alpha′-Ga<sub>2</sub>S<sub>3</sub> [Cc], tantalum-on-gallium substitution (Ta<sub>Ga</sub>) (site 2 of 2), on 1 of 12 sublattice sites by DD-r2SCANH -> calculated energy separation between the highest filled and lowest empty states 1.886 eV, net magnetic moment of the simulation cell (spin only) 2 μB, highest spin magnetic moment among all atomic sites 0.975 μB
MoNi14Ga [P4/mmm] by GAM -> DOS within ~0.4 eV of E<sub>F</sub> 1.288 states/eV per atom, spin polarisation near the Fermi level -55.22 %, highest spin magnetic moment among all atomic sites 0.809 μB
CaCdI4 [C2/m], sheet, 1 layer by HSEsol -> calculated E<sub>g</sub>^dir 3.562 eV, harmonic average of the effective mass of holes over crystal directions 0.814 m_e
Ir2Cu3Al3 [P3m1], (11-20) surface, 6.2 Å film by PBEsol -> DOS within ~0.2 eV of E<sub>F</sub> 0.423 states/eV per atom
monoclinic ordered Sc<sub>0.125</sub>In<sub>0.875</sub>N [C2/m] by HSE06 -> calculated largest gap near E<sub>F</sub> 1.399 eV, calculated energy separation between the highest filled and lowest empty states 1.399 eV
tetragonal CsCdAs (cesium cadmium arsenide) [P4/nmm], (100) surface, film thickness 11.5 Å by HSE06 -> calculated E<sub>g</sub>^dir 0.834 eV
hexagonal Al<sub>3</sub>AsSb<sub>2</sub> [P6<sub>3</sub>mc], neutral vacant aluminum site (Va<sub>Al</sub>) (next to 3 As and 1 Sb), calculated in a cell of 48 atoms by HSE06 (remark: doubtful: the run may have ended in a false, metastable or unconverged electronic or spin state) -> calculated largest gap near E<sub>F</sub> 0.680 eV, calculated energy separation between the highest filled and lowest empty states 0.000 eV, net magnetic moment of the simulation cell (spin only) 0.500 μB, highest spin magnetic moment among all atomic sites 0.051 μB
Rb2TeN2 [C2/c], Si substituting for N, 1 in 12 by DSH -> calculated energy separation between the highest filled and lowest empty states 2.100 eV, net magnetic moment of the simulation cell (spin only) 1 μB, highest spin magnetic moment among all atomic sites 0.335 μB
cubic perovskite SrSiO<sub>3</sub>, niobium-on-silicon substitution (Nb<sub>Si</sub>), doped with 7.14% niobium by OFR2 -> net magnetic moment of the simulation cell (spin only) 0.999 μB, highest spin magnetic moment among all atomic sites 0.726 μB
orthorhombic Y<sub>2</sub>Cu<sub>4</sub>AlGe<sub>3</sub> (yttrium copper aluminum germanide) [C222], tin-on-germanium substitution (Sn<sub>Ge</sub>) (5-fold site), on 1 of 9 sublattice sites by r2SCAN -> energy of substitution 0.63 eV
trigonal Ga<sub>5</sub>AlAs<sub>3</sub>Sb<sub>3</sub> [P3m1], neutral antisite arsenic on the gallium sublattice (As<sub>Ga</sub>) (site 3 of 5), 48-atom supercell, elemental reference states by PBEsol+D3 (remark: doubtful: it includes the strain energy of another functional's geometry) -> formation enthalpy 1.42 eV
orthorhombic Ag<sub>2</sub>HgSI<sub>2</sub> (100) [Cmc2<sub>1</sub>], film thickness 13.6 Å by HSE06 -> calculated E<sub>g</sub>^dir 2.486 eV
Sc2Fe3Ir [R-3m], neutral Sc-on-Ir antisite, 24-atom cell by r2SCAN -> average displacement of first-nearest-neighbor atoms away from the defect site 0.033 Å, maximum atomic displacement in the host lattice 0.084 Å
Cs2SiH6 [P-3m1], (11-20) surface, 5.7 Å film by PET-MAD-S 1.6 (machine-learned potential) -> surface energy σ 0.29 J/m^2
monoclinic ordered FeSi<sub>0.75</sub>Ge<sub>1.25</sub> [C2] by optPBE-vdW -> mixing enthalpy with respect to P42/mnm FeGe<sub>2</sub> and P42/mnm FeSi<sub>2</sub> 14.08 meV/atom
rhombohedral In<sub>2</sub>Ga<sub>3</sub>Al<sub>2</sub>P<sub>7</sub> (indium gallium aluminum phosphide) [R3m] by WC (remark: doubtful: it includes the strain energy of another functional's geometry) -> ΔH<sub>f</sub> -0.37 eV/atom
LaAlO3 [Imma] by r2SCAN (remark: doubtful) -> harmonic average of the effective mass of holes over crystal directions 1.581 m_e
VSnS2Se2 [P2/m], sheet, 2 layers by PBEsol+DMFT (remark: doubtful: the cells may differ in a second way, such as a distortion that only some of them made, so their differences needn't come from the stated change) -> quasiparticle mass enhancement 1.704
CaFeCoC2 [I-4m2], (100) surface, 10.2 Å film by r2SCAN+rVV10 -> work function φ 4.28 eV
rhombohedral ordered Cs<sub>2</sub>S<sub>0.5</sub>Se<sub>0.5</sub> [R-3m], nitrogen-on-sulfur substitution (N<sub>S</sub>), on 1 of 4 sublattice sites by HSE06 -> calculated largest gap near E<sub>F</sub> 1.612 eV, calculated energy separation between the highest filled and lowest empty states 1.612 eV, net magnetic moment of the simulation cell (spin only) 1 μB, highest spin magnetic moment among all atomic sites 0.968 μB
hexagonal TaVB<sub>4</sub> (tantalum vanadium boride) [P6/mmm] by LDA -> DOS within ~0.2 eV of E<sub>F</sub> 0.402 states/eV per atom
monoclinic Hf-Ti-Zr-In compound HfTiZr<sub>8</sub>In<sub>2</sub> [C2/m] by HISS -> calculated band gap E<sub>g</sub> 0.00 eV
rhombohedral Co<sub>2</sub>MoSi<sub>3</sub> (cobalt molybdenum silicide) [R3m] by HSE06 -> calculated largest gap near E<sub>F</sub> 0.693 eV, calculated energy separation between the highest filled and lowest empty states 0.693 eV
orthorhombic Mg<sub>2</sub>Zn<sub>6</sub>Se<sub>3</sub>STe<sub>4</sub> [Fmm2] by r2SCAN -> volume 26.1 Å^3/atom